First-principles data

hybrid DFT (HSE06) predicts that monoclinic Ag2BaSe2SiTe2 [C2] has an E_f of -0.79 eV atom⁻¹.
DFT (PBEsol) predicts that tetragonal zircon BiVO4 [I41/amd] has an E_f of -2.02 eV atom⁻¹.
DFT (PBEsol) gives rhombohedral CaO8S2Sr [R-3] an E_f of -2.28 eV atom⁻¹.
rVV10+SOC predicts that orthorhombic CsLi4P2Rb [Pmm2] has an E_f of -0.60 eV atom⁻¹.
DFT (PBEsol) gives cubic AlCs2H6K [Fm-3m] an E_f of -0.29 eV atom⁻¹.
DFT (PBEsol) gives rhombohedral CuLaSe2 [R-3m] an E_f of -1.08 eV atom⁻¹.
r²SCAN+SOC predicts that Hf2AuC [R3m] has an E_f of -0.78 eV atom⁻¹.
optB88-vdW predicts that orthorhombic BaO10Si2Sr5 [Fmm2] (remark: doubtful: it includes the strain energy of another functional's geometry) has an E_f of -3.24 eV atom⁻¹.